Computed values

CuSnO2, atomically thin sheet, uniaxial Δa/a0 = -0.8%, with a the shortest lattice vector
functional: PBEsol
remark: doubtful
density of states N(E) averaged over approximately EF ± 0.2 eV: 0.246 states/eV per atom

fcc Fe (Fm-3m)
functional: PBE
remark: not the ground state
density of states N(E) averaged over approximately EF ± 0.2 eV: 1.466 states/eV per atom
mean magnitude of the group velocity on the Fermi surface: 3.760 10⁵ m/s
degree of spin polarisation around EF: 16.13 %
Voigt–Reuss–Hill shear modulus: 141.0 GPa
Hill Young's modulus EH: 346.9 GPa
elastic stiffness constant C11: 339.5 GPa
measured: Young's modulus = 120 GPa (austenite (fcc), 1185 K, dynamic technique), C11 = 154 GPa (fcc, 1428 K); Fe (Im-3m): shear modulus = 81.6 GPa (293 K, soft)

ScBN2 (P-6m2), fixed AlBN2 cell
functional: rev-vdW-DF2
density of states N(E) averaged over approximately EF ± 0.2 eV: 0.404 states/eV per atom

Sc3HfN4 (Pm-3m), +1.5% axial strain in the [001] direction
functional: PBE
density of states N(E) averaged over approximately EF ± 0.2 eV: 0.150 states/eV per atom
strain energy: 2.929 meV atom⁻¹
tension-positive uniaxial stress: 5.316 GPa